Simulation summary

compound	symmetry	method	lowest ω_opt(Γ) (< 0 if imaginary) [1/cm]
Sr2HfFeO6	Fm-3m, cubic	SevenNet-l3i5 (machine-learned potential)	-106.3